DFT results

| formula | symmetry | method | remark | energy of mixing ΔE_mix (reference states: Ba₂CrNbO₆ and Ba₂CrNbS₆, both in space group Fm-3m) [meV per atom] |
|---|---|---|---|---|
| Ba₂CrNbO₅S | I4mm | LAK | not the ground state; doubtful: it includes the strain energy of another functional's geometry | 135.4 |
| Ba₂CrNbO₂S₄ | I4/mmm | LAK | not the ground state; doubtful: it includes the strain energy of another functional's geometry | 38.30 |